* a-Si3N4 slab terminated by NH2 (4.3 nm⁻²) and NH (4.3 nm⁻²), reaction N-H* + MoO2Cl2 → N-MoO2Cl* + HCl at a full inhibitor layer of butanoic acid (bound by nPrCOOH + NH2* → C4H7O2* + NH3; 4.3 per nm²), 1.16 nm² supercell, gas pressure 10 Pa: transition-state theory on rev-vdW-DF2//r2SCAN+rVV10 (remark: not checked against measurements; its edge-sharing tetrahedra may be unusually reactive; one patch of a glass that a learned potential made; the slab has a lower form; with estimated vibrations) base-10 logarithm of the per-site net rate in s⁻¹ at 250 °C, assuming no competing reactions -6.9, base-10 logarithm of the per-site net rate in s⁻¹ at 400 °C, assuming no competing reactions -5.5, base-10 logarithm of the per-site net rate in s⁻¹ at 550 °C, assuming no competing reactions -4.5
* amorphous HfO2 with 6.7 OH/nm², reaction CF3C2H4SH → C3H4F3S* + H* (by S-H scission), 1.19 nm² supercell, gas pressure 10 Pa: transition-state theory on rev-vdW-DF2//r2SCAN+rVV10 (remark: this method missed its lab check on sticking probabilities; one patch of a glass that a learned potential made; the product can fall back, so it assumes a further step that takes 1 s; the product is barely a minimum; with estimated vibrations) base-10 logarithm of the per-site net rate in s⁻¹ at 150 °C, assuming no competing reactions -5.0, base-10 logarithm of the per-site net rate in s⁻¹ at 250 °C, assuming no competing reactions -6.7, base-10 logarithm of the per-site net rate in s⁻¹ at 350 °C, assuming no competing reactions -7.9, base-10 logarithm of the per-site net rate in s⁻¹ at 450 °C, assuming no competing reactions -8.7
* amorphous Al2O3 with 7.2 OH/nm², reaction O-H* + Hf(NO3)4 → O-Hf(NO3)3* + HNO3, 1.11 nm² supercell, gas pressure 10 Pa: transition-state theory on ωB97M-V//r2SCAN+rVV10 (remark: r2SCAN+rVV10 missed its lab check on sticking probabilities; includes a surface proton's move; one patch of a glass that a learned potential made; other bonds change too; the slab has a lower form) base-10 logarithm of the per-site net rate in s⁻¹ at 150 °C, assuming no competing reactions -0.9, base-10 logarithm of the per-site net rate in s⁻¹ at 250 °C, assuming no competing reactions 2.3, base-10 logarithm of the per-site net rate in s⁻¹ at 350 °C, assuming no competing reactions 3.8, base-10 logarithm of the per-site net rate in s⁻¹ at 450 °C, assuming no competing reactions 3.9
* Mo(110) (clean surface), reaction Mo(CO)6 → Mo(CO)5* + CO* at a full inhibitor layer of 1-hexyne (bound by BuCCH → C6H9* + ½ H2; 5.9 per nm²), 1.54 nm² supercell, gas pressure 10 Pa: transition-state theory on optB88-vdW//r2SCAN+rVV10 (remark: not checked against measurements; from a constrained structure, not a true saddle; the final products' energy is unknown; with estimated vibrations) base-10 logarithm of the per-site net rate in s⁻¹ at 150 °C, assuming no competing reactions -64.3, base-10 logarithm of the per-site net rate in s⁻¹ at 250 °C, assuming no competing reactions -52.7, base-10 logarithm of the per-site net rate in s⁻¹ at 350 °C, assuming no competing reactions -44.8
* Ru(0001) (clean surface), reaction [C4H9S]* + Ru(EtCp)2 → EtCp* + [C4H9S]Ru(EtCp) (Ru(EtCp)2 = bis(ethylcyclopentadienyl)ruthenium) at a full inhibitor layer of butanethiol (bound by BuSH → C4H9S* + ½ H2; 5.7 per nm²), less one molecule per cell,, 1.57 nm² supercell, gas pressure 10 Pa: transition-state theory on r2SCAN+rVV10 (remark: not checked against measurements; an inhibitor lifts off the surface, over an unknown barrier; from a constrained structure, not a true saddle; includes a rearrangement of the surface; its electronic state is in doubt; the final products' energy is unknown; the top may be a constrained point on the way into the layer; with estimated vibrations) base-10 logarithm of the per-site net rate in s⁻¹ at 150 °C, assuming no competing reactions -30.9, base-10 logarithm of the per-site net rate in s⁻¹ at 250 °C, assuming no competing reactions -25.3, base-10 logarithm of the per-site net rate in s⁻¹ at 350 °C, assuming no competing reactions -21.5
* W(110) (clean surface), reaction HfCpCl3 → C5H4Cl3Hf* + H* (by C-H scission; HfCpCl3 = trichloro(cyclopentadienyl)hafnium), 1.13 nm² supercell, gas pressure 10 Pa: transition-state theory on r2SCAN+rVV10 (remark: this method missed its lab check on sticking probabilities; a lower path may exist; the adsorbed molecule has a nearly broken bond; with estimated vibrations) base-10 logarithm of the per-site net rate in s⁻¹ at 150 °C, assuming no competing reactions 4.1, base-10 logarithm of the per-site net rate in s⁻¹ at 250 °C, assuming no competing reactions 4.1, base-10 logarithm of the per-site net rate in s⁻¹ at 350 °C, assuming no competing reactions 4.1, base-10 logarithm of the per-site net rate in s⁻¹ at 450 °C, assuming no competing reactions 4.0
* amorphous SiO2 with 4.1 OH per nm², reaction Mo(MeCp)(CO)2(NO) → Mo(MeCp)(CO)(NO)* + CO (Mo(MeCp)(CO)2(NO) = dicarbonyl(methylcyclopentadienyl)(nitrosyl)molybdenum), 1.45 nm² cell, gas at 10 Pa: transition-state theory on HSE06-D3(BJ)//r2SCAN+rVV10 (remark: r2SCAN+rVV10 missed its lab check on sticking probabilities; a lower path may exist; one patch of a glass that a learned potential made; the slab has a lower form; with estimated vibrations) base-10 logarithm of the per-site net rate in s⁻¹ at 150 °C, assuming no competing reactions -11.9, base-10 logarithm of the per-site net rate in s⁻¹ at 250 °C, assuming no competing reactions -9.9, base-10 logarithm of the per-site net rate in s⁻¹ at 350 °C, assuming no competing reactions -8.6, base-10 logarithm of the per-site net rate in s⁻¹ at 450 °C, assuming no competing reactions -7.7
* bare Cu(111), reaction CoCp2 → Co(C5H5)* + C5H5* (CoCp2 = bis(cyclopentadienyl)cobalt) at a full inhibitor layer of acetylacetone (enol) (bound by Hacac → C5H7O2* + ½ H2; 2.7 per nm²), less one molecule per cell,, 1.48 nm² cell, gas at 10 Pa: transition-state theory on r2SCAN+rVV10 (remark: not checked against measurements; an unconfirmed saddle; the inhibitors move aside, over an unknown barrier; with estimated vibrations) base-10 logarithm of the per-site net rate in s⁻¹ at 150 °C, assuming no competing reactions -6.1, base-10 logarithm of the per-site net rate in s⁻¹ at 250 °C, assuming no competing reactions -4.8, base-10 logarithm of the per-site net rate in s⁻¹ at 350 °C, assuming no competing reactions -4.3